Computed values

Crystal	Symmetry	System	Method	Remark	γ$_{surf}$ [J/m^2]	measured
KEuAu$_2$Al$_2$	Cm	(010) face, 7.3 Å thick	MACE-MPA-0 (machine-learned potential)	-	0.47	-
CdZn3S2Se2	P3m1	(11-20) surface, 8.0 Å film	revPBE	doubtful: it includes the strain energy of another functional's geometry	0.22	-
ZrTiNbN$_3$	Imm2	(010) face, 8.9 Å thick	DFT (PBEsol)	doubtful: it includes the strain energy of another functional's geometry	1.57	-
SnIn	C2/m	(010) face, 8.4 Å thick	DFT (PBEsol)	-	0.50	-
ScIn3Te4	I-42m	(100) surface, 12.4 Å film	DFT (PBEsol)	doubtful: it includes the strain energy of another functional's geometry	0.18	-
Al (aluminium)	-	(111) face, 20.9 Å thick	DFT (LDA)	-	0.96	Al (fcc, Fm-3m): mean surface energy = 1.14 J/m²
ordered Ga$_{0.5}$Al$_{0.5}$As$_{0.5}$Sb$_{0.5}$	P3m1	(11$\bar{2}$0) face, 4.2 Å thick	MACE-MPA-0 (machine-learned potential)	-	0.42	-
CuZnS$_2$	P3m1	(11$\bar{2}$0) face, 7.5 Å thick	PET-MAD-S 1.6 (machine-learned potential)	-	0.53	-
NbAs2	C2/m	(100) surface, 4.1 Å film	AM05	doubtful: it includes the strain energy of another functional's geometry	1.20	-
TiMo	Cmmm	(100) face, 4.7 Å thick	DFT (PBEsol)	-	2.70	-
Ti$_2$BC	P2$_1$/m	(100) face, 4.4 Å thick	CHGNet 0.3.0 (machine-learned potential)	-	1.55	-
InGaPAs	R3m	(11-20) surface, 6.2 Å film	r2SCAN+D3(BJ)	-	0.88	-
Pd (palladium)	-	(111) face, 11.4 Å thick	EAM (force field)	-	1.22	Pd (fcc, Fm-3m): mean surface energy = 2.1 J/m²
NiAs-type nickel sulphide	-	(11$\bar{2}$0) face, 5.1 Å thick	DFT (r2SCAN)	doubtful: it includes the strain energy of another functional's geometry	0.56	-
MgSnN$_2$ (magnesium tin nitride)	R3m	(11$\bar{2}$0) face, 10.1 Å thick	MACE-MPA-0 (machine-learned potential)	-	1.36	-
MnNiAl$_2$	P4/mmm	(110) face, 4.0 Å thick	DFT (LDA)	doubtful: it includes the strain energy of another functional's geometry	2.18	-
Cd$_5$MgS$_5$Se	P31m	(10$\bar{1}$0) face, 12.4 Å thick	DFT (PBEsol)	-	0.39	-
Hf$_4$Al$_2$CN	P$\bar{3}$m1	(11$\bar{2}$0) face, 6.4 Å thick	DFT (PBEsol)	-	2.32	-
WCrGe$_2$Si$_2$	Amm2	(010) face, 9.1 Å thick	vdW-DF-C09	doubtful: it includes the strain energy of another functional's geometry	2.27	-
monoclinic aluminum orthoniobate	C2/m	(100) face, 5.8 Å thick	DFT (PBE)	doubtful: it includes the strain energy of another functional's geometry	0.55	-
GeSiC	P3m1	(11$\bar{2}$0) face, 5.0 Å thick	DFT (PBEsol)	doubtful: it includes the strain energy of another functional's geometry	0.97	-
RhCo	R-3m	(11-20) surface, 7.9 Å film	AM05	doubtful: it includes the strain energy of another functional's geometry	2.77	-
Si$_2$CGe	R3m	(11$\bar{2}$0) face, 8.5 Å thick	DFT (PBEsol)	-	0.55	-
Ta2VC3	Immm	(001) surface, 4.6 Å film	DFT (LDA)	-	4.13	-